{"formula": "C on O's site with added H near the interface of amorphous HfO2 on amorphous InGaZnO4", "case": "6.7 Å into the amorphous InGaZnO4 from interface 1", "xc": "DFT-HSE06", "remark": "one site in one model; includes a wider rearrangement of the stack; an unsure charge correction; not checked against measurements", "binding energy (positive if bound) relative to interstitial H 5.8 Å into the amorphous InGaZnO4, Fermi level at the CBM of amorphous InGaZnO4 [eV]": -1.25}